At the HSE06 hybrid DFT level, a pair made of an aluminum vacancy defect and silicon incorporated on the aluminum sublattice in w-aluminum nitride (in the lowest form on its migration path) (remark: a rival form or path lies close; not checked against measurements) shows a lowest eigenvalue of the elastic dipole tensor in charge state -2, with the Fermi level at the VBM (positive for lattice expansion) of -11.4 eV, a second-largest principal value of the elastic dipole tensor Pij at q = -2 with the Fermi level at the valence band edge (positive sign for expansion) of 11.2 eV and a largest principal elastic dipole component, q = -2, Fermi level referenced to and set at the VBM (positive sign for lattice dilation) of 11.3 eV.

At the DD-r2SCAN level, F on O's site next to N on O's site in rutile GeO2 (P42/mnm) (in its lowest form at each charge) (remark: the supercell may bias an open shell's anisotropy; not checked against measurements) shows a lowest eigenvalue of the elastic dipole tensor in charge state +1, with the Fermi level at the VBM (positive for lattice expansion) of -1.6 eV, a second-largest principal value of the elastic dipole tensor Pij at q = +1 with the Fermi level at the valence band edge (positive sign for expansion) of 8.3 eV and a largest principal elastic dipole component, q = +1, Fermi level referenced to and set at the VBM (positive sign for lattice dilation) of 13.0 eV.

According to DD-r2SCAN, a tin vacancy defect in rutile tin dioxide (in its lowest form at each charge) (remark: the same atoms are lower as another defect; a doubtful state; the spin is unsure; not checked against measurements) has a minimum principal component of the elastic dipole tensor for q = 0 (positive = expansive) of -6.5 eV, a P2 (q = 0), elastic dipole tensor eigenvalue with P1 ≤ P2 ≤ P3 (positive for expansion) of 5.4 eV and a largest principal value of the elastic dipole tensor in charge state 0 (positive for lattice expansion) of 19.9 eV.

According to r2SCAN meta-GGA, a pair made of an oxygen vacancy defect and fluorine incorporated on the oxygen sublattice in theta-aluminum oxide (in its lowest form at each charge) (remark: not checked against measurements) has a lowest eigenvalue of the elastic dipole tensor in charge state +1, with the Fermi level at the VBM (positive for lattice expansion) of -4.6 eV, a second-largest principal value of the elastic dipole tensor Pij at q = +1 with the Fermi level at the valence band edge (positive sign for expansion) of -0.9 eV and a largest principal elastic dipole component, q = +1, Fermi level referenced to and set at the VBM (positive sign for lattice dilation) of 2.2 eV.

According to DFT (PBEsol), copper at an interstitial site in ferroelectric orthorhombic hafnia (in the lowest form on its migration path) (remark: not checked against measurements) has a lowest eigenvalue of the elastic dipole tensor in charge state +1, with the Fermi level at the VBM (positive for lattice expansion) of 9.5 eV, a second-largest principal value of the elastic dipole tensor Pij at q = +1 with the Fermi level at the valence band edge (positive sign for expansion) of 10.2 eV and a largest principal elastic dipole component, q = +1, Fermi level referenced to and set at the VBM (positive sign for lattice dilation) of 15.4 eV.

At the DD-r2SCAN level, a pair made of antisite silicon on the nitrogen sublattice and boron incorporated on the silicon sublattice in beta-silicon nitride (in its lowest form at each charge) (remark: not checked against measurements) shows a lowest eigenvalue of the elastic dipole tensor in charge state +2, with the Fermi level at the VBM (positive for lattice expansion) of -11.1 eV, a second-largest principal value of the elastic dipole tensor Pij at q = +2 with the Fermi level at the valence band edge (positive sign for expansion) of 7.3 eV and a largest principal elastic dipole component, q = +2, Fermi level referenced to and set at the VBM (positive sign for lattice dilation) of 25.6 eV.

At the DD-r2SCAN level, a pair made of hydrogen at an interstitial site and fluorine incorporated on the oxygen sublattice in zircon (ZrSiO4) (in its lowest form at each charge) (remark: the supercell may bias an open shell's anisotropy; not checked against measurements) shows a lowest eigenvalue of the elastic dipole tensor in charge state -1, with the Fermi level at the VBM (positive for lattice expansion) of 5.4 eV, a second-largest principal value of the elastic dipole tensor Pij at q = -1 with the Fermi level at the valence band edge (positive sign for expansion) of 7.7 eV and a largest principal elastic dipole component, q = -1, Fermi level referenced to and set at the VBM (positive sign for lattice dilation) of 16.1 eV.

At the DD-r2SCAN level, P on Ge's site next to a vacancy of Si in zinc-blende SiGe (F-43m) (an ordered alloy, in its lowest form at each charge) (remark: not checked against measurements) shows a minimum principal component of the elastic dipole tensor for q = 0 (positive = expansive) of -20.9 eV, a P2 (q = 0), elastic dipole tensor eigenvalue with P1 ≤ P2 ≤ P3 (positive for expansion) of -7.9 eV and a largest principal value of the elastic dipole tensor in charge state 0 (positive for lattice expansion) of 1.7 eV.

At the HSE06 hybrid DFT level, a pair made of fluorine at an interstitial site and nitrogen incorporated on the oxygen sublattice in IGZO (P2/m, #10) (with its cations ordered, in its lowest form at each charge) (remark: the pair may not be bound; the supercell may bias an open shell's anisotropy; not checked against measurements) shows a lowest eigenvalue of the elastic dipole tensor in charge state -1, with the Fermi level at the VBM (positive for lattice expansion) of 5.7 eV, a second-largest principal value of the elastic dipole tensor Pij at q = -1 with the Fermi level at the valence band edge (positive sign for expansion) of 10.9 eV and a largest principal elastic dipole component, q = -1, Fermi level referenced to and set at the VBM (positive sign for lattice dilation) of 15.3 eV.

At the r2SCAN meta-GGA level, a pair made of hydrogen at an interstitial site and phosphorus incorporated on the silicon sublattice in hafnium silicate (I4_1/amd, #141) (in its lowest form at each charge) (remark: not checked against measurements) shows a lowest eigenvalue of the elastic dipole tensor in charge state -2, with the Fermi level at the VBM (positive for lattice expansion) of 3.1 eV, a second-largest principal value of the elastic dipole tensor Pij at q = -2 with the Fermi level at the valence band edge (positive sign for expansion) of 8.9 eV and a largest principal elastic dipole component, q = -2, Fermi level referenced to and set at the VBM (positive sign for lattice dilation) of 25.0 eV.

According to r2SCAN meta-GGA, mercury incorporated on the gallium sublattice in wurtzite gallium nitride (in its lowest form at each charge) (remark: not checked against measurements) has a lowest eigenvalue of the elastic dipole tensor in charge state -1, with the Fermi level at the VBM (positive for lattice expansion) of 11.0 eV, a second-largest principal value of the elastic dipole tensor Pij at q = -1 with the Fermi level at the valence band edge (positive sign for expansion) of 11.0 eV and a largest principal elastic dipole component, q = -1, Fermi level referenced to and set at the VBM (positive sign for lattice dilation) of 14.8 eV.

At the HSE06 hybrid DFT level, interstitial Ir in 4H-SiC (P63mc) (in its lowest form at each charge) (remark: not checked against measurements) shows a lowest eigenvalue of the elastic dipole tensor in charge state -1, with the Fermi level at the VBM (positive for lattice expansion) of 20.3 eV, a second-largest principal value of the elastic dipole tensor Pij at q = -1 with the Fermi level at the valence band edge (positive sign for expansion) of 25.7 eV and a largest principal elastic dipole component, q = -1, Fermi level referenced to and set at the VBM (positive sign for lattice dilation) of 40.6 eV.

At the HSE06 hybrid DFT level, a pair made of oxygen at an interstitial site and carbon at a substitutional site in diamond cubic silicon (in its lowest form at each charge) shows a minimum principal component of the elastic dipole tensor for q = 0 (positive = expansive) of -13.8 eV, a P2 (q = 0), elastic dipole tensor eigenvalue with P1 ≤ P2 ≤ P3 (positive for expansion) of -12.8 eV and a largest principal value of the elastic dipole tensor in charge state 0 (positive for lattice expansion) of 0.8 eV.

At the DD-r2SCAN level, As on O's site in α-quartz SiO2 (P3221) (in its lowest form at each charge) (remark: not checked against measurements) shows a lowest eigenvalue of the elastic dipole tensor in charge state -1, with the Fermi level at the VBM (positive for lattice expansion) of 3.4 eV, a second-largest principal value of the elastic dipole tensor Pij at q = -1 with the Fermi level at the valence band edge (positive sign for expansion) of 7.5 eV and a largest principal elastic dipole component, q = -1, Fermi level referenced to and set at the VBM (positive sign for lattice dilation) of 15.4 eV.

At the HSE06 hybrid DFT level, Sn on Y's site in cubic Y2O3 (Ia-3) (in its lowest form at each charge) (remark: not checked against measurements) shows a lowest eigenvalue of the elastic dipole tensor in charge state -1, with the Fermi level at the VBM (positive for lattice expansion) of 7.1 eV, a second-largest principal value of the elastic dipole tensor Pij at q = -1 with the Fermi level at the valence band edge (positive sign for expansion) of 7.1 eV and a largest principal elastic dipole component, q = -1, Fermi level referenced to and set at the VBM (positive sign for lattice dilation) of 8.0 eV.

According to r2SCAN meta-GGA, nitrogen incorporated on the oxygen sublattice in cubic scandia (Ia-3, #206) (in its lowest form at each charge) (remark: the supercell may bias an open shell's anisotropy; not checked against measurements) has a minimum principal component of the elastic dipole tensor for q = 0 (positive = expansive) of 1.0 eV, a P2 (q = 0), elastic dipole tensor eigenvalue with P1 ≤ P2 ≤ P3 (positive for expansion) of 2.3 eV and a largest principal value of the elastic dipole tensor in charge state 0 (positive for lattice expansion) of 4.5 eV.

At the HSE06 hybrid DFT level, a pair made of nitrogen incorporated on the oxygen sublattice and chlorine incorporated on the oxygen sublattice in beta-gallium(III) oxide (C2/m, #12) (in its lowest form at each charge) (remark: the pair may not be bound; not checked against measurements) shows a lowest eigenvalue of the elastic dipole tensor in charge state +2, with the Fermi level at the VBM (positive for lattice expansion) of 10.0 eV, a second-largest principal value of the elastic dipole tensor Pij at q = +2 with the Fermi level at the valence band edge (positive sign for expansion) of 18.2 eV and a largest principal elastic dipole component, q = +2, Fermi level referenced to and set at the VBM (positive sign for lattice dilation) of 19.2 eV.

According to DFT (PBEsol), interstitial C in MgO (Fm-3m) (in the lowest form on its migration path) (remark: the supercell may bias an open shell's anisotropy; not checked against measurements) has a minimum principal component of the elastic dipole tensor for q = 0 (positive = expansive) of 15.1 eV, a P2 (q = 0), elastic dipole tensor eigenvalue with P1 ≤ P2 ≤ P3 (positive for expansion) of 15.1 eV and a largest principal value of the elastic dipole tensor in charge state 0 (positive for lattice expansion) of 22.6 eV.

According to DD-r2SCAN, nitrogen incorporated on the oxygen sublattice in hexagonal lanthana (P-3m1, #164) (in its lowest form at each charge) (remark: not checked against measurements) has a lowest eigenvalue of the elastic dipole tensor in charge state -1, with the Fermi level at the VBM (positive for lattice expansion) of 0.9 eV, a second-largest principal value of the elastic dipole tensor Pij at q = -1 with the Fermi level at the valence band edge (positive sign for expansion) of 4.5 eV and a largest principal elastic dipole component, q = -1, Fermi level referenced to and set at the VBM (positive sign for lattice dilation) of 4.5 eV.

According to r2SCAN meta-GGA, technetium incorporated on the indium sublattice in bixbyite indium(III) oxide (in its lowest form at each charge) (remark: the supercell may bias an open shell's anisotropy; not checked against measurements) has a lowest eigenvalue of the elastic dipole tensor in charge state +1, with the Fermi level at the VBM (positive for lattice expansion) of -5.0 eV, a second-largest principal value of the elastic dipole tensor Pij at q = +1 with the Fermi level at the valence band edge (positive sign for expansion) of -5.0 eV and a largest principal elastic dipole component, q = +1, Fermi level referenced to and set at the VBM (positive sign for lattice dilation) of -4.1 eV.

At the DFT (PBEsol) level, silver incorporated on the tantalum sublattice in WC-type tantalum nitride (remark: not checked against measurements) shows a lowest principal value of the force dipole tensor (positive when it dilates the crystal) of -2.5 eV, a P2, elastic dipole tensor eigenvalue with P1 ≤ P2 ≤ P3 (positive for expansion) of 8.1 eV and a P1 (elastic dipole principal values ordered P1 ≥ P2 ≥ P3, positive for dilatation of the crystal) of 8.1 eV.

At the RPBE level, Mg on Ru's site next to a vacancy of Ru in hcp Ru (P63/mmc) (in the lowest form on its migration path) (remark: a rival form or path lies close; the same calculation in PBEsol missed its lab check) shows a lowest principal value of the force dipole tensor (positive when it dilates the crystal) of -3.4 eV, a P2, elastic dipole tensor eigenvalue with P1 ≤ P2 ≤ P3 (positive for expansion) of -2.4 eV and a P1 (elastic dipole principal values ordered P1 ≥ P2 ≥ P3, positive for dilatation of the crystal) of 1.6 eV.